Formula  Space group  Functional  Density of states within about 0.2 eV of the Fermi energy [states/eV per atom]
V3C  No. 59  r2SCAN  0.553